We ran HSE06 + SOC on the junction between Ga0.9375Al0.0625N and In0.125Al0.375Ga0.5N, coherently strained to (0001)-oriented GaN (remark: the electron barrier from the first layer into the second missed its lab check) and found that its calculated band gap Eg of In0.125Al0.375Ga0.5N is 3.436 eV.